DFT results

- Cd2Zn5S6Te in #160, neutral interstitial H atom (H_{i}), 42 atoms/cell: HSE06 theoretical gap between filled and empty levels 0.000 eV
- BaSr2O3 in Immm, (100) surface, 9.2 Å film: rigid-ion Morse (force field) surface energy 1.05 J/m²
- Ru5Pt in #187: PET-OMAD-S (machine-learned potential) energy of formation 0.02 eV per atom
- Ti3Co5Al2 in P4/mmm, (101) surface, 11.4 Å film: r2SCAN (remark: doubtful) density of states within about 0.2 eV of the Fermi level 0.395 states/eV per atom, spin polarisation near the Fermi level 36.37 %, largest spin moment on one atom 1.346 μB